Simulation summary

crystal, system, theory, remark, "reverse activation barrier E_a,r with respect to the adsorbed products [eV]"
α-cristobalite SiO2(101) with 4.9 single silanols per nm², "reaction In-O-H* + GaMe3 → In-O-GaMe2* + CH4 (next cycle's ligand exchange; following O-H* + InMe3 → O-InMe2* + CH4 and then O-InMe2* + H2O → O-InMe(OH)* + CH4 and then O-InMe(OH)* + H2O → O-In(OH)2* + CH4; the grafted In is bonded to one O and one OH of the surface), 1.63 nm² cell", rev-vdW-DF2//r2SCAN+rVV10, r2SCAN+rVV10 missed its lab check on barriers; a barrierless path may exist; a higher saddle may lie on the way; the saddle covers only a later part of the step; the saddle covers only part of the step; the starting surface has a lower form, 1.08